crystal; system; method; remark; result
otherwise H-terminated Ge(001)-(2×1); "reaction Ga(CH3)2* + H* → GaCH3* + CH4(g) (elimination from an adsorbed fragment; the group's CH3 leaves with the other site's H) at the two atoms of one dimer (Ge-Ga(CH3)2 and Ge-H), 2.56 nm² slab cell"; transition-state theory on ωB97M-V//r²SCAN+rVV10; not checked against measurements; "log10 of the rate constant of crossing the barrier in s⁻¹ (300 °C) -5.5; log10 of the rate constant of crossing the barrier in s⁻¹ (400 °C) -2.9; log10 of the rate constant of crossing the barrier in s⁻¹ (500 °C) -0.9"
hydroxylated monoclinic HfO2(-111), with 2.3 terminal OH and 2.3 bridging OH per nm²; reaction O-H* + ZrI4 → O-ZrI3* + HI (first ligand exchange), periodic cell with a 1.31 nm² cross section; transition-state theory on r²SCAN+rVV10; "this method missed its lab check on barriers; other bonds change too"; "log10 of the rate constant of crossing the barrier in s⁻¹ (from the start of the path, 100 °C) -3.1; log10 of the rate constant of crossing the barrier in s⁻¹ (from the start of the path, 200 °C) 0.2; log10 of the rate constant of crossing the barrier in s⁻¹ (from the start of the path, 300 °C) 2.3; log10 of the rate constant of crossing the barrier in s⁻¹ (from the start of the path, 400 °C) 3.8"
SiO2(101) (α-cristobalite, 4.9 single silanols/nm²); "reaction O-Ti(OEt)3* + H2O → O-Ti(OH)(OEt)2* + EtOH (co-reactant's ligand exchange; following O-H* + Ti(OEt)4 → O-Ti(OEt)3* + EtOH; the grafted Ti is bonded to one O of the surface), periodic cell with a 1.63 nm² cross section"; transition-state theory on HSE06-D3(BJ)//r²SCAN+rVV10 with a CCSD(T) cluster correction; "r2SCAN+rVV10 missed its lab check on barriers; the products lie above the transition state"; "log10 of the rate constant of crossing the barrier in s⁻¹ (from the adsorbed state, 300 °C) 9.7; log10 of the rate constant of crossing the barrier in s⁻¹ (from the adsorbed state, 400 °C) 10.1"
β-phase Si3N4(0001) with 6.0 Si-H and 6.0 NH per square nanometre; etch step (*N)2(*NH)SiH + HF(g) + NH3(g) → (*N)2SiHF···*NH2 + NH3(g) (HF adding across the Si-N back bond (to *NH), with NH3 as the proton's relay), periodic slab with a lateral area of 1.50 nm²; transition-state theory on HSE06-D3(BJ)//r²SCAN+rVV10; "r2SCAN+rVV10 missed its lab check on barriers; the products lie above the transition state"; "log10 of the rate constant of crossing the barrier in s⁻¹ (from the adsorbed state, 25 °C) -8.0; log10 of the rate constant of crossing the barrier in s⁻¹ (from the adsorbed state, 250 °C) 0.1; log10 of the rate constant of crossing the barrier in s⁻¹ (from the adsorbed state, 600 °C) 4.5"
hydrogen-passivated silicon (110) surface; reaction H* + H* → H2(g) (recombinative desorption) at two top atoms that face each other across a trough (Si-H and Si-H), 1.25 nm² slab cell; transition-state theory on rev-vdW-DF2//r²SCAN+rVV10; r2SCAN+rVV10 missed its lab check on barriers; "log10 of the rate constant of crossing the barrier in s⁻¹ (400 °C) -2.5; log10 of the rate constant of crossing the barrier in s⁻¹ (600 °C) 1.5; log10 of the rate constant of crossing the barrier in s⁻¹ (800 °C) 4.0; log10 of the rate constant of crossing the barrier in s⁻¹ (1000 °C) 5.7"
otherwise H-covered InN(000-1); reaction C2H5* + H* → C2H6(g) (recombinative desorption) at two neighbouring top atoms (N-C2H5 and N-H), H on three top atoms in four, 1.30 nm² cell; transition-state theory on r²SCAN+rVV10; "this method missed its lab check on barriers; a spin crossing wasn't calculated; its electronic state is in doubt"; "log10 of the rate constant of crossing the barrier in s⁻¹ (400 °C) -11.2; log10 of the rate constant of crossing the barrier in s⁻¹ (550 °C) -6.3; log10 of the rate constant of crossing the barrier in s⁻¹ (700 °C) -2.9"
OH/H2O-terminated GaN(0001) in a 3:1 ratio over all outermost Ga atoms; "reaction O-H* + Si2Cl6 → O-Si(SiCl3)Cl2* + HCl (first ligand exchange; SiCl3 = trichlorosilyl), 1.05 nm² slab cell"; transition-state theory on r²SCAN+rVV10; "this method missed its lab check on barriers; a more strongly bound state lies off this path; other bonds change too; the polar slab has an unscreened field"; "log10 of the rate constant of crossing the barrier in s⁻¹ (from the adsorbed state, 100 °C) 5.3; log10 of the rate constant of crossing the barrier in s⁻¹ (from the adsorbed state, 200 °C) 7.3; log10 of the rate constant of crossing the barrier in s⁻¹ (from the adsorbed state, 300 °C) 8.5; log10 of the rate constant of crossing the barrier in s⁻¹ (from the adsorbed state, 400 °C) 9.4"
bare Nb(110) surface; reaction H2O → OH* + H* (dissociative adsorption), 1.23 nm² slab cell; transition-state theory on RPBE//r²SCAN+rVV10; r2SCAN+rVV10 missed its lab check on barriers; "log10 of the rate constant of crossing the barrier in s⁻¹ (from the adsorbed state, 100 °C) 10.9; log10 of the rate constant of crossing the barrier in s⁻¹ (from the adsorbed state, 200 °C) 11.3"
otherwise clean GaAs(110); reaction CH3* + H* → CH4(g) (recombinative desorption) at two bonded surface atoms (Ga-CH3 and P-H), 1.35 nm² cell; transition-state theory on HSE06-D3(BJ)//r²SCAN+rVV10; "r2SCAN+rVV10 missed its lab check on barriers; a higher saddle may lie on the way"; "log10 of the rate constant of crossing the barrier in s⁻¹ (400 °C) -0.8; log10 of the rate constant of crossing the barrier in s⁻¹ (550 °C) 1.8; log10 of the rate constant of crossing the barrier in s⁻¹ (700 °C) 3.5"
clean Si0.5Ge0.5(001)-(2×1) surface, pseudomorphically strained to Si (−2.0% strain); reaction Sn (adatom) + Si (top layer) → Sn (top layer) + Si (adatom) (an adatom's exchange into the top layer), 2.36 nm² slab cell; transition-state theory on rev-vdW-DF2//r²SCAN+rVV10; "not checked against measurements; a structure isn't fully relaxed; one random arrangement of the alloy"; "log10 of the rate constant of crossing the barrier in s⁻¹ (400 °C) 1.5; log10 of the rate constant of crossing the barrier in s⁻¹ (600 °C) 4.1; log10 of the rate constant of crossing the barrier in s⁻¹ (800 °C) 5.7; log10 of the rate constant of crossing the barrier in s⁻¹ (1000 °C) 6.9"
fluorinated rutile SnO2(110), with 4.7 terminal F and 4.7 bridging F per nm²; etch step *SnF2 + HCl(g) → *SnF2-Cl + H (on 1 O) (HCl splitting its H-Cl bond), at a site with one Sn that starts bonded to O at 2.02, O at 2.02, O at 2.03, O at 2.03, F at 2.08 and F at 2.08 Å, 1.29 nm² cell; transition-state theory on HSE06-D3(BJ)//r²SCAN+rVV10; "not checked against measurements; may be too low, as electrons may enter the slab's coarsely sampled conduction band; sensitive to the slab's thickness"; "log10 of the rate constant of crossing the barrier in s⁻¹ (from the adsorbed state, 25 °C) -12.4; log10 of the rate constant of crossing the barrier in s⁻¹ (from the adsorbed state, 250 °C) -2.6; log10 of the rate constant of crossing the barrier in s⁻¹ (from the adsorbed state, 600 °C) 2.5"
α-AlF3(11-20); ligand transfer F* + BCl3 → Cl* + BFCl2, which hands Cl to a top Al atom (originally bonded to 5 F), 1.39 nm² cell; transition-state theory on ωB97M-V//r²SCAN+rVV10; "r2SCAN+rVV10 missed its lab check on barriers; a lower path may exist; the products lie above the transition state"; "log10 of the rate constant of crossing the barrier in s⁻¹ (from the adsorbed state, 150 °C) 9.7; log10 of the rate constant of crossing the barrier in s⁻¹ (from the adsorbed state, 250 °C) 10.4; log10 of the rate constant of crossing the barrier in s⁻¹ (from the adsorbed state, 350 °C) 11.0"
AlN(10-10) with NH2 on every surface Al and H on every surface N, one per atom; "reaction N-AlMe(OiPr)* + N2H4 → N-Al(OiPr)(NHNH2)* + CH4 (co-reactant's ligand exchange; following N-H* + AlMe2(OiPr) → N-AlMe(OiPr)* + CH4; the grafted Al is bonded to one N and one NH2 of the surface), 0.93 nm² slab cell"; transition-state theory on ωB97M-V//r²SCAN+rVV10; "r2SCAN+rVV10 missed its lab check on barriers; a higher saddle may lie on the way; a lower path may exist"; "log10 of the rate constant of crossing the barrier in s⁻¹ (from the adsorbed state, 300 °C) -2.3; log10 of the rate constant of crossing the barrier in s⁻¹ (from the adsorbed state, 400 °C) -0.1"
bare cubic TaN(100), distorted; reaction BH3 → BH2* + H* (dissociative adsorption), 1.54 nm² slab cell; transition-state theory on RPBE//r²SCAN+rVV10; "r2SCAN+rVV10 missed its lab check on barriers; its electronic state is in doubt; the ideal slab's distortion is peculiar to this cell"; "log10 of the rate constant of crossing the barrier in s⁻¹ (from the adsorbed state, 100 °C) 4.3; log10 of the rate constant of crossing the barrier in s⁻¹ (from the adsorbed state, 200 °C) 6.2; log10 of the rate constant of crossing the barrier in s⁻¹ (from the adsorbed state, 300 °C) 7.6; log10 of the rate constant of crossing the barrier in s⁻¹ (from the adsorbed state, 400 °C) 8.5"
δ-ZnCl2(100) surface; ligand transfer Cl* + Zn(C2H5)2 → C2H5* + ZnCl(C2H5), which hands C2H5 to a top Zn atom (originally bonded to 4 Cl), lateral cell area of 1.82 nm²; transition-state theory on rev-vdW-DF2//r²SCAN+rVV10; "r2SCAN+rVV10 missed its lab check on barriers; a lower path may exist; the products lie above the transition state; the saddle may be that of another motion"; "log10 of the rate constant of crossing the barrier in s⁻¹ (from the adsorbed state, 150 °C) 3.8; log10 of the rate constant of crossing the barrier in s⁻¹ (from the adsorbed state, 250 °C) 5.3; log10 of the rate constant of crossing the barrier in s⁻¹ (from the adsorbed state, 350 °C) 6.4"
clean (100) surface of TiN; "reaction SiCl3* → SiCl2* + Cl* (further dissociation; following Si2Cl6 → SiCl3* + SiCl3*; the grafted Si is bonded to no atom of the surface; SiCl3 = trichlorosilyl), 1.16 nm² slab cell"; transition-state theory on RPBE//r²SCAN+rVV10; "not checked against measurements; its electronic state is in doubt"; "log10 of the rate constant of crossing the barrier in s⁻¹ (100 °C) 2.6; log10 of the rate constant of crossing the barrier in s⁻¹ (200 °C) 4.8; log10 of the rate constant of crossing the barrier in s⁻¹ (300 °C) 6.3; log10 of the rate constant of crossing the barrier in s⁻¹ (400 °C) 7.3"
otherwise clean pseudomorphic Si0.5Ge0.5(001)-2×1 on Si (−2.0% in-plane strain); "reaction NH* → N* + H* (decomposition of an adsorbed fragment; the group's H moves to a surface Ge atom that is bonded to its site) bridging neighbouring atoms of two dimers in one row (Si and Si), 2.36 nm² slab cell"; transition-state theory on RPBE//r²SCAN+rVV10; "r2SCAN+rVV10 missed its lab check on barriers; one random arrangement of the alloy; the surface rearranged as it relaxed"; "log10 of the rate constant of crossing the barrier in s⁻¹ (400 °C) -1.2; log10 of the rate constant of crossing the barrier in s⁻¹ (600 °C) 2.1; log10 of the rate constant of crossing the barrier in s⁻¹ (800 °C) 4.2; log10 of the rate constant of crossing the barrier in s⁻¹ (1000 °C) 5.6"
bare Pt(111) surface; "reaction NMe2* + H* → HNMe2 (ligand's removal by adsorbed hydrogen; following HNMe2 → NMe2* + H*), 1.07 nm² slab cell"; transition-state theory on r²SCAN+rVV10; "not checked against measurements; its electronic state is in doubt; the products lie above the transition state"; "log10 of the rate constant of crossing the barrier in s⁻¹ (100 °C) 5.1; log10 of the rate constant of crossing the barrier in s⁻¹ (200 °C) 6.9; log10 of the rate constant of crossing the barrier in s⁻¹ (300 °C) 8.1; log10 of the rate constant of crossing the barrier in s⁻¹ (400 °C) 8.9"
GaAs (111)A (clean, 2x2 reconstruction); "reaction Ga(C2H5)3(g) → Ga(C2H5)2* + C2H5* (dissociative adsorption; Ga(C2H5)2 goes to the As atom and C2H5 to the Ga atom) at two bonded surface atoms (bare Ga and bare As), 1.66 nm² slab cell"; transition-state theory on rev-vdW-DF2//r²SCAN+rVV10; r2SCAN+rVV10 missed its lab check on barriers; "log10 of the rate constant of crossing the barrier in s⁻¹ (from the adsorbed state, 400 °C) 10.7; log10 of the rate constant of crossing the barrier in s⁻¹ (from the adsorbed state, 550 °C) 10.9; log10 of the rate constant of crossing the barrier in s⁻¹ (from the adsorbed state, 700 °C) 11.1"
otherwise hydrogen-terminated 4H-SiC(11-20) surface; "reaction SiH2Cl* + H* → SiH2* + HCl(g) (elimination from an adsorbed fragment; the group's Cl leaves with the other site's H) at two bonded surface atoms (Si-SiH2Cl and C-H), periodic cell with a 1.07 nm² cross section"; transition-state theory on HSE06-D3(BJ)//r²SCAN+rVV10 with a ωB97M-V cluster correction; "not checked against measurements; the reference surface relaxed to a lower form"; "log10 of the rate constant of crossing the barrier in s⁻¹ (1100 °C) -0.2; log10 of the rate constant of crossing the barrier in s⁻¹ (1350 °C) 1.9; log10 of the rate constant of crossing the barrier in s⁻¹ (1600 °C) 3.4"
Cl-covered RuAl(110) (1.0 Cl/nm² on the terrace); etch step *RuCl2 + *Cl → RuCl3(g) (the Ru is an adatom, and takes Cl from the terrace), lateral cell area of 1.00 nm²; transition-state theory on r²SCAN+rVV10; "not checked against measurements; its electronic state is in doubt; r2SCAN+rVV10's magnetism here may be an artefact; the products lie above the transition state"; "log10 of the rate constant of crossing the barrier in s⁻¹ (25 °C) -0.3; log10 of the rate constant of crossing the barrier in s⁻¹ (250 °C) 5.4; log10 of the rate constant of crossing the barrier in s⁻¹ (600 °C) 8.5"
Ni(111) whose terrace holds 4.8 Cl atoms per nm²; etch step *NiCl + *Cl → NiCl2(g) (the Ni is an adatom, and takes Cl from the terrace), lateral cell area of 0.83 nm²; transition-state theory on RPBE//r²SCAN+rVV10; "not checked against measurements; another form of the site takes a further ligand with no barrier; the products lie above the transition state; the saddle may be that of another motion"; "log10 of the rate constant of crossing the barrier in s⁻¹ (25 °C) 11.2; log10 of the rate constant of crossing the barrier in s⁻¹ (250 °C) 11.8; log10 of the rate constant of crossing the barrier in s⁻¹ (600 °C) 12.1"
hydroxylated β-Ga2O3(010) surface (5.8 terminal OH nm⁻², 5.8 bridging OH nm⁻²); reaction O-H* + AlMe3 → O-AlMe2* + CH4 (first ligand exchange), 1.37 nm² slab cell; transition-state theory on rev-vdW-DF2//r²SCAN+rVV10; r2SCAN+rVV10 missed its lab check on barriers; "log10 of the rate constant of crossing the barrier in s⁻¹ (from the adsorbed state, 100 °C) 7.9; log10 of the rate constant of crossing the barrier in s⁻¹ (from the adsorbed state, 200 °C) 9.0; log10 of the rate constant of crossing the barrier in s⁻¹ (from the adsorbed state, 300 °C) 9.8; log10 of the rate constant of crossing the barrier in s⁻¹ (from the adsorbed state, 400 °C) 10.3"